DFT results

aqueous [CrOF5]⁻ (octahedral, singlet) was studied in B3LYP-D4/C-PCM with 12 explicit outer waters, where its average Cr–F bond length equals 1.818 Å, its ⟨r(Cr–O_oxo)⟩ equals 1.539 Å, its number of solute–outer water hydrogen bonds with the solute as donor equals 0.00 and its number of solute–outer water hydrogen bonds with the solute as acceptor equals 3.
Within B3LYP-D4/C-PCM with 12 explicit outer waters, [CrF4(OH)(H2O)]²⁻(aq) (octahedral coordination, spin quartet) is found to have an average Cr–F bond length of 1.935 Å, an average Cr–OH bond length of 1.940 Å, a mean chromium–oxygen distance for inner-sphere water ligands of 2.091 Å, a number of solute–outer water hydrogen bonds with the solute as donor of 3 and a number of solute–outer water hydrogen bonds with the solute as acceptor of 9.